Relaxed structures from a DFT study of these cases:
- bulk polar (Pca21) HfO2; stress-free
- bulk bcc W; stress-free
- a shorted capacitor of polar (Pca21) HfO2 (001) between W(110) electrodes; 8 cation planes thick, bcc W strained to fit the film, abrupt single-domain model

They can include metastable forms, forms that only their symmetry keeps from distorting, and reference structures, such as a clean host or a free molecule. Many lattices were held, and may come from another functional. Learned potentials proposed many of the starting structures, and made any amorphous part.

A periodic stack of film and electrode (3 H, 48 Hf, 96 O and 55 W atoms), relaxed in r2SCAN+rVV10 with its third lattice vector free:
202
Lattice="5.2214 0 0 0 15.0354 0 2.0934 4.9775 31.773" pbc="T T T"
Hf 5.055 4.978 0.048
O 0.76 1.59 0.551
O 3.342 5.95 0.637
O 3.337 10.97 0.65
O 0.745 11.582 0.723
O 3.412 0.951 0.767
O 0.802 6.564 0.779
O 1.407 3.935 1.082
O 3.963 8.533 1.124
O 1.362 9.024 1.142
O 4.001 3.567 1.183
O 3.96 13.539 1.157
O 1.352 14.049 1.159
Hf 0.16 2.546 2.423
Hf 2.742 4.949 2.443
Hf 2.759 9.965 2.432
Hf 5.377 7.632 2.462
Hf 5.377 12.615 2.457
Hf 2.775 14.917 2.481
O 1.911 1.605 3.12
O 4.5 5.915 3.124
O 4.517 10.919 3.145
O 4.529 0.887 3.172
O 1.895 6.625 3.187
O 1.913 11.65 3.163
O 1.184 3.95 3.647
O 3.801 3.566 3.68
O 3.811 8.581 3.684
O 1.211 8.99 3.692
O 3.833 13.571 3.712
O 1.217 13.989 3.707
Hf 2.425 2.596 4.956
Hf 5.028 4.928 4.951
Hf 2.422 7.615 4.977
Hf 5.029 9.942 4.971
Hf 2.421 12.617 4.988
Hf 5.039 14.946 4.991
O 3.274 0.888 5.642
O 0.672 1.627 5.645
O 3.285 5.902 5.646
O 0.662 6.636 5.644
O 3.277 10.909 5.653
O 0.661 11.653 5.65
O 3.978 3.553 6.211
O 1.368 3.975 6.2
O 3.976 8.565 6.219
O 1.36 8.986 6.22
O 3.972 13.579 6.23
O 1.363 13.996 6.229
Hf 5.385 2.606 7.483
Hf 2.775 4.924 7.482
Hf 5.379 7.604 7.486
Hf 2.768 9.933 7.49
Hf 5.376 12.622 7.495
Hf 2.766 14.957 7.493
O 1.923 6.642 8.145
O 1.921 11.656 8.148
O 4.533 15.923 8.145
O 1.917 1.637 8.16
O 4.529 5.89 8.158
O 4.527 10.904 8.155
O 3.835 3.55 8.743
O 1.224 3.978 8.744
O 3.83 8.56 8.739
O 1.221 8.98 8.738
O 3.83 13.583 8.74
O 1.219 13.999 8.739
Hf 2.42 2.612 10.013
Hf 5.031 4.92 10.013
Hf 2.423 7.602 10.002
Hf 5.033 9.928 9.998
Hf 2.424 12.624 9.995
Hf 5.035 14.961 9.999
O 5.874 6.651 10.642
O 5.876 11.661 10.641
O 3.264 15.917 10.647
O 3.267 5.879 10.661
O 3.27 10.901 10.657
O 5.88 16.68 10.671
O 3.967 13.582 11.247
O 1.359 14 11.245
O 3.968 3.543 11.275
O 1.358 3.982 11.288
O 3.971 8.557 11.254
O 1.357 8.985 11.254
Hf 5.394 2.607 12.538
Hf 2.793 4.933 12.539
Hf 5.388 7.596 12.512
Hf 2.775 9.925 12.504
Hf 5.375 12.619 12.486
Hf 2.763 14.961 12.502
O 4.582 5.844 13.13
O 1.962 6.686 13.113
O 4.537 10.896 13.15
O 1.919 11.658 13.131
O 4.555 15.888 13.128
O 1.947 16.698 13.163
O 3.869 3.529 13.813
O 1.259 3.997 13.84
O 3.846 8.548 13.767
O 1.231 8.999 13.779
O 3.831 13.561 13.763
O 1.224 13.991 13.752
Hf 2.401 7.652 15.015
Hf 5.009 9.935 15.014
Hf 2.402 12.575 14.991
Hf 5.01 14.914 14.979
Hf 2.409 2.634 15.059
Hf 5.035 4.923 15.062
O 3.24 5.883 15.52
O 5.865 6.687 15.538
O 3.217 10.842 15.606
O 3.275 15.906 15.603
O 5.867 16.675 15.592
O 5.848 11.647 15.664
O 3.895 3.611 16.343
O 3.935 8.525 16.307
O 1.276 9.048 16.346
O 3.873 13.574 16.304
O 1.304 13.925 16.262
O 1.304 3.933 16.469
Hf 2.789 5.099 17.477
Hf 5.417 7.589 17.485
Hf 5.341 12.65 17.513
Hf 2.658 14.96 17.463
Hf 5.206 17.497 17.487
Hf 2.813 9.818 17.567
O 4.751 5.71 17.846
O 2.145 6.997 17.806
O 6.042 15.704 17.986
O 3.353 16.785 18.021
O 4.051 11.278 18.062
O 1.454 11.249 18.365
H 4.601 9.117 18.458
H 4.206 14.206 18.462
H 1.518 3.654 18.858
W 2.116 7.216 19.937
W 4.9 5.8 19.992
W 6.056 15.379 20.005
W 4.456 8.545 20.13
W 1.612 9.929 20.136
W 1.359 12.651 20.103
W 3.693 13.992 20.141
W 3.25 16.766 20.077
W 2.612 4.455 20.227
W 4.079 11.3 20.155
W 5.555 18.12 20.249
W 4.075 3.776 22.337
W 6.436 5.19 22.307
W 3.591 6.524 22.289
W 5.966 7.859 22.283
W 3.1 9.228 22.314
W 5.495 10.617 22.315
W 2.656 11.972 22.319
W 5.062 13.346 22.325
W 2.193 14.706 22.305
W 4.573 16.053 22.313
W 1.724 17.399 22.331
W 2.649 4.471 24.505
W 5.011 5.835 24.52
W 2.174 7.197 24.524
W 4.555 8.554 24.522
W 1.707 9.917 24.527
W 4.082 11.289 24.549
W 6.463 12.655 24.547
W 3.612 14.014 24.535
W 5.987 15.381 24.536
W 3.139 16.746 24.521
W 5.506 18.123 24.507
W 6.435 5.148 26.739
W 3.594 6.518 26.75
W 3.12 9.213 26.74
W 5.493 10.591 26.749
W 4.542 16.059 26.725
W 6.941 17.438 26.712
W 4.082 18.8 26.715
W 5.965 7.844 26.779
W 2.658 11.989 26.78
W 5.03 13.344 26.782
W 2.173 14.701 26.787
W 4.175 11.236 28.83
W 5.465 18.03 28.815
W 2.708 19.524 28.804
W 6.985 9.932 28.89
W 5.934 15.481 28.898
W 5.042 5.74 29.017
W 2.09 7.027 29.029
W 4.513 8.416 28.98
W 3.586 14.126 28.984
W 3.029 16.744 29.002
W 6.453 12.547 29.053
O 3.415 9.864 30.244
O 6.201 8.637 30.38
O 5.401 14.084 30.374
O 2.764 18.33 30.521
O 5.329 19.201 30.545
O 2.655 13.271 30.615
Hf 4.49 12.587 31.693
Hf 7.111 14.952 31.719
Hf 4.47 17.614 31.712
Hf 7.09 19.901 31.667
Hf 4.62 7.489 31.76

A periodic stack of film and electrode (3 H, 48 Hf, 96 O and 55 W atoms), relaxed in r2SCAN+rVV10 with its third lattice vector free:
202
Lattice="5.2214 0 0 0 15.0354 0 2.0242 -5.0963 31.7938" pbc="T T T"
Hf 5.069 9.924 0.049
O 3.336 0.979 0.618
O 0.753 6.602 0.611
O 0.752 1.582 0.689
O 3.383 11.004 0.727
O 3.37 5.997 0.755
O 0.772 11.572 0.771
O 3.97 3.546 1.137
O 1.351 4.031 1.147
O 1.416 8.982 1.142
O 3.976 13.584 1.102
O 1.372 14.029 1.112
O 4.002 8.555 1.189
Hf 2.754 -0.053 2.408
Hf 5.375 2.602 2.447
Hf 5.358 12.641 2.445
Hf 2.766 4.931 2.467
Hf 0.164 7.571 2.457
Hf 2.764 9.985 2.474
O 4.51 0.907 3.124
O 1.906 1.632 3.144
O 4.524 5.905 3.17
O 1.909 6.627 3.153
O 4.51 10.945 3.176
O 1.886 11.651 3.19
O 3.823 3.558 3.694
O 1.208 3.972 3.695
O 3.814 8.583 3.696
O 1.195 8.975 3.681
O 3.796 13.608 3.67
O 1.197 14.011 3.672
Hf 5.024 -0.073 4.958
Hf 2.419 2.602 4.973
Hf 5.035 4.929 4.987
Hf 2.426 7.621 4.974
Hf 5.034 9.95 4.976
Hf 2.416 12.639 4.973
O 3.275 0.897 5.647
O 0.658 1.635 5.638
O 3.275 5.905 5.647
O 0.666 6.645 5.648
O 3.277 10.927 5.654
O 0.668 11.659 5.665
O 3.97 3.558 6.224
O 1.362 3.975 6.222
O 3.975 8.577 6.221
O 1.367 8.992 6.216
O 3.974 13.589 6.215
O 1.357 14.012 6.218
Hf 2.769 -0.08 7.49
Hf 5.374 2.6 7.489
Hf 2.764 4.932 7.489
Hf 5.377 7.62 7.486
Hf 2.765 9.955 7.488
Hf 5.379 12.636 7.492
O 1.917 1.638 8.148
O 4.527 5.901 8.149
O 4.526 0.887 8.159
O 1.917 6.651 8.15
O 4.527 10.92 8.157
O 1.914 11.667 8.166
O 3.826 3.558 8.741
O 1.216 3.977 8.739
O 3.828 8.577 8.738
O 1.215 8.995 8.736
O 3.829 13.583 8.747
O 1.221 -1.027 8.753
Hf 5.027 -0.084 10.015
Hf 2.417 2.6 10.003
Hf 5.028 4.928 9.997
Hf 2.42 7.623 9.993
Hf 5.032 9.955 10.001
Hf 2.418 12.639 10.017
O 5.868 1.648 10.646
O 5.872 6.657 10.645
O 3.26 0.875 10.661
O 3.264 5.897 10.654
O 3.262 10.909 10.655
O 5.876 11.675 10.671
O 1.359 8.996 11.249
O 3.966 -1.46 11.277
O 1.353 -1.023 11.292
O 3.966 3.555 11.256
O 1.351 3.981 11.255
O 3.963 8.574 11.254
Hf 2.785 -0.072 12.536
Hf 5.38 2.596 12.513
Hf 2.769 4.922 12.502
Hf 5.376 7.618 12.491
Hf 2.77 9.954 12.51
Hf 5.394 12.636 12.538
O 4.574 0.841 13.128
O 1.955 1.683 13.113
O 4.533 5.891 13.144
O 1.918 6.656 13.135
O 4.565 10.875 13.124
O 1.955 11.699 13.153
O 3.867 -1.474 13.807
O 1.258 -1.006 13.845
O 3.835 3.546 13.773
O 1.222 4 13.777
O 3.841 8.552 13.782
O 1.233 8.99 13.757
Hf 2.424 -2.382 15.049
Hf 5.029 -0.069 15.048
Hf 2.38 2.648 15.011
Hf 5.001 4.942 15.012
Hf 2.402 7.566 14.992
Hf 5.027 9.914 14.984
O 3.217 0.872 15.514
O 5.84 1.696 15.522
O 3.205 5.835 15.603
O 5.83 6.658 15.645
O 3.278 10.888 15.569
O 5.866 11.687 15.566
O 3.908 -1.385 16.34
O 3.925 3.526 16.318
O 1.26 4.048 16.341
O 3.904 8.599 16.342
O 1.341 8.898 16.276
O 1.307 -1.079 16.48
Hf 5.246 -2.53 17.466
Hf 2.764 0.085 17.456
Hf 5.383 2.627 17.501
Hf 5.327 7.667 17.52
Hf 2.693 9.942 17.48
Hf 2.805 4.783 17.563
O 4.723 0.74 17.824
O 2.099 1.973 17.793
O 6.011 10.674 17.923
O 4.128 6.179 18.017
O 3.342 11.795 17.964
O 1.495 6.279 18.38
W 4.879 0.718 19.903
W 2.125 2.214 19.894
W 5.966 10.344 19.926
W 3.203 11.779 19.983
W 4.443 3.543 20.092
W 1.544 4.894 20.086
W 4.065 6.284 20.08
W 1.341 7.651 20.071
W 3.647 9 20.102
W 5.492 -1.913 20.241
W 2.592 -0.576 20.218
W 3.564 1.504 22.25
W 5.932 2.833 22.227
W 2.165 9.7 22.25
W 1.688 -2.659 22.293
W 4.046 -1.242 22.301
W 6.411 0.168 22.275
W 3.069 4.212 22.261
W 5.469 5.601 22.275
W 2.618 6.948 22.285
W 5.022 8.338 22.27
W 4.535 11.037 22.281
W 3.109 -3.302 24.485
W 5.48 -1.933 24.474
W 2.622 -0.551 24.472
W 4.989 0.815 24.477
W 2.149 2.176 24.476
W 4.526 3.544 24.471
W 1.671 4.898 24.49
W 4.039 6.278 24.492
W 6.412 7.65 24.498
W 3.568 9.004 24.488
W 5.948 10.366 24.493
W 4.512 -3.993 26.695
W 6.91 -2.608 26.679
W 4.06 -1.243 26.682
W 6.418 0.113 26.69
W 3.588 1.503 26.697
W 5.962 2.843 26.734
W 3.09 4.206 26.696
W 5.478 5.582 26.695
W 2.601 6.984 26.704
W 4.975 8.339 26.727
W 2.13 9.696 26.753
W 4.031 6.274 28.734
W 5.452 -2.01 28.791
W 2.707 -0.525 28.772
W 5.902 -4.573 28.868
W 2.209 2.06 28.91
W 4.48 3.513 28.864
W 6.781 4.956 28.946
W 3.019 -3.274 28.975
W 5.093 0.757 28.995
W 6.435 7.588 29.019
W 3.57 9.133 28.966
H 6.094 1.571 30.318
H 6.663 6.208 30.303
O 2.915 3.44 30.359
O 5.341 9.043 30.355
O 2.743 -1.685 30.507
O 5.32 -0.855 30.528
O 5.61 3.998 30.533
H 3.882 5.954 30.495
O 2.616 8.281 30.578
Hf 4.41 -2.445 31.707
Hf 7.023 -0.159 31.716
Hf 4.502 2.512 31.745
Hf 4.406 7.495 31.7
Hf 7.045 9.911 31.727
